Computed values

When the Ti_Sc defect in cubic Sc2O3 in Ia-3, no. 206 (Wyckoff 8a site, 6-fold coordinated by O, mean neighbour distance 2.12 Å) is calculated with r2SCAN (remark: the spin is unsure), the number of unpaired spins in charge state +1 is 0.0, the number of unpaired spins in charge state 0 is 1, the number of unpaired spins in charge state -1 is 2, the on-site magnetic moment of Ti in the 0 charge state, integrated over the PAW sphere is 0.85 Bohr magnetons and the on-site magnetic moment of Ti in the -1 charge state, integrated over the PAW sphere is 1.41 Bohr magnetons.

We ran r2SCAN on the Ag_Ti defect in anatase TiO2 in I41/amd, no. 141 (remark: the spin is unsure) and found that its number of unpaired spins in charge state +1 is 0.0, its number of unpaired spins in charge state 0 is 1, its number of unpaired spins in charge state -1 is 2, its number of unpaired spins in charge state -2 is 1, its number of unpaired spins in charge state -3 is 0.0 and its on-site magnetic moment of Ag in the 0 charge state, integrated over the PAW sphere is 0.34 Bohr magnetons.

We ran r2SCAN on the Y_Ca defect in alpha-CaF2 and found that its number of unpaired spins in charge state +1 is 0.0 and its number of unpaired spins in charge state 0 is 1.

When the Mo_Ga defect in monoclinic Al7GaN8 in Cm, no. 8 (atomically ordered alloy) is calculated with r2SCAN (remark: the spin is unsure), the number of unpaired spins in charge state +3 is 0.0, the number of unpaired spins in charge state +2 is 1, the number of unpaired spins in charge state +1 is 2, the number of unpaired spins in charge state -1 is 4, the number of unpaired spins in charge state -2 is 5 and the on-site magnetic moment of Mo in the +2 charge state, integrated over the PAW sphere is 0.80 Bohr magnetons.